DFT results

Crystal	System	Functional	Remark	Infrared band strength per cell for out-of-plane polarisation [km/mol]
clean Si(001)-(2×1) surface	band of the antisymmetric Si-Cl stretch of Cl bonded to Si (one mode per cell) at the reacting site after the step SiH2Cl2(g) → SiHCl2* + H* (at the two atoms of one dimer (bare Si and bare Si)), slab model with a cell area of 2.4 nm²	rev-vdW-DF2	not checked against measurements; the product may have lower forms	0.1
hydroxylated (101) face of α-cristobalite SiO2 with 4.9 OH nm⁻² present as single silanols	band of the bend of OH bonded to Hf (2 modes per cell) at the reacting site after the step Hf-O-H* + SiH3(NiPr2) → Hf-O-SiH3* + HNiPr2 (earlier: HfCl4 binds at O-H and loses Cl as HCl, then H2O replaces the grafted group's Cl with OH, releasing HCl (three times)), slab model with a cell area of 1.6 nm²	rev-vdW-DF2	not checked against measurements; the product may have lower forms; less sure, as it couples to atoms that were held	25